{"formula": "Pd₅Cu₂", "sg": "#12", "xc": "PBE", "density of states N(E) averaged over approximately E_F ± 0.2 eV [states/eV per atom]": 1.255}
{"formula": "Ru₂PtNiAl₄", "sg": "#6", "xc": "PBE", "density of states N(E) averaged over approximately E_F ± 0.2 eV [states/eV per atom]": 0.565}
{"formula": "Sn₃SiGe₄", "sg": "#156", "case": "(0001) in-plane biaxial strain of +1%", "xc": "PBE", "density of states N(E) averaged over approximately E_F ± 0.2 eV [states/eV per atom]": 0.080, "energy relative to the unstrained structure [meV/atom]": 1.882, "⟨σ_∥⟩ (tension positive) [GPa]": 1.155}
{"formula": "Ta₂SiGe", "sg": "#47", "case": "same cell size and shape as Hf₂SiGe", "xc": "PW91", "density of states N(E) averaged over approximately E_F ± 0.2 eV [states/eV per atom]": 0.577}
{"formula": "L12 FeNi₃", "sg": "#221", "observed": "C11 246 GPa (298 K)", "xc": "PBE", "density of states N(E) averaged over approximately E_F ± 0.2 eV [states/eV per atom]": 0.772, "Fermi-surface average of v_F [10⁵ m/s]": 2.850, "near-E_F spin polarization [%]": -60.19, "G_Hill [GPa]": 94.95, "Young's modulus E in the Hill approximation [GPa]": 244.9, "elastic stiffness constant C11 [GPa]": 275.1}
{"formula": "cubic titanium dihydride", "xc": "PBE", "density of states N(E) averaged over approximately E_F ± 0.2 eV [states/eV per atom]": 0.584, "Fermi-surface average of v_F [10⁵ m/s]": 1.895}
{"formula": "bcc titanium", "xc": "PBEsol", "density of states N(E) averaged over approximately E_F ± 0.2 eV [states/eV per atom]": 2.159, "Fermi-surface average of v_F [10⁵ m/s]": 3.142}
{"formula": "BaPb₃", "sg": "#221", "case": "same cell size and shape as CaPb₃", "xc": "LDA", "remark": "doubtful", "density of states N(E) averaged over approximately E_F ± 0.2 eV [states/eV per atom]": 0.236, "Fermi-surface average of v_F [10⁵ m/s]": 5.238}
{"formula": "WC-type niobium mononitride", "sg": "#187", "xc": "PBE", "density of states N(E) averaged over approximately E_F ± 0.2 eV [states/eV per atom]": 0.114, "total energy with respect to the P63/mmc structure (form 1) [meV/atom]": -189.8}
{"formula": "PdNi2", "sg": "Immm", "xc": "PBE", "density of states N(E) averaged over approximately E_F ± 0.2 eV [states/eV per atom]": 1.573, "Fermi-surface average of v_F [10⁵ m/s]": 2.525, "near-E_F spin polarization [%]": -80.74, "largest on-site spin moment [μ_B]": 0.752}
{"formula": "TaNb₃CN₃", "sg": "#25", "case": "uniaxially strained by -1% along [001]", "xc": "rVV10", "density of states N(E) averaged over approximately E_F ± 0.2 eV [states/eV per atom]": 0.367}
{"formula": "Sr₂Y₂CP₂", "sg": "#187", "case": "uniaxially strained by -1.5% along [1-100]", "xc": "PBEsol", "density of states N(E) averaged over approximately E_F ± 0.2 eV [states/eV per atom]": 0.211, "energy relative to the unstrained structure [meV/atom]": 0.967, "uniaxial stress (tension positive) [GPa]": -0.710}
{"formula": "Eu₂InAl₃", "sg": "#166", "xc": "SCAN", "remark": "doubtful", "density of states N(E) averaged over approximately E_F ± 0.2 eV [states/eV per atom]": 1.207, "near-E_F spin polarization [%]": 60.92}
{"formula": "PtTe", "sg": "#166", "case": "(10-10) in-plane biaxial strain of -2.4%", "xc": "optB88-vdW", "density of states N(E) averaged over approximately E_F ± 0.2 eV [states/eV per atom]": 0.519, "Fermi-surface average of v_F [10⁵ m/s]": 7.381, "energy relative to the unstrained structure [meV/atom]": 7.713, "⟨σ_∥⟩ (tension positive) [GPa]": -2.117}
{"formula": "Ni₂Ag₂CdGe", "sg": "#187", "xc": "revPBE", "density of states N(E) averaged over approximately E_F ± 0.2 eV [states/eV per atom]": 0.538}
{"formula": "Pb₂CuCdO₄", "sg": "#123", "case": "pressure: 6 GPa", "xc": "PBE", "density of states N(E) averaged over approximately E_F ± 0.2 eV [states/eV per atom]": 0.106}